Simulation summary

| compound | space group | case | method | result |
|---|---|---|---|---|
| B6 Mo5 | Cmmm | +3% (010) biaxial strain | r2SCAN meta-GGA | density of states within about 0.4 eV of the Fermi energy 0.424 states/eV per atom; strain energy per atom 31.59 meV atom⁻¹; average in-plane stress (σ_xx + σ_yy)/2 (tensile > 0) 16.16 GPa |
| Nb2 O8 Ta1 V1 | Cmm2 | - | r2SCAN meta-GGA | density of states within about 0.4 eV of the Fermi energy 0.302 states/eV per atom; spin polarization near the Fermi level 69.10 %; maximum site-projected spin moment 2.307 μ_B |
| Mo1 S8 Ta2 Ti1 | Pmm2 | +1% (010) biaxial strain | r2SCAN+D3(BJ) | density of states within about 0.4 eV of the Fermi energy 0.571 states/eV per atom; strain energy per atom 2.784 meV atom⁻¹; average in-plane stress (σ_xx + σ_yy)/2 (tensile > 0) 2.474 GPa |
| Al1 As1 Ga1 N1 | P3m1 | +2% (0001) biaxial strain | PBE+D3(BJ) | density of states within about 0.4 eV of the Fermi energy 0.097 states/eV per atom |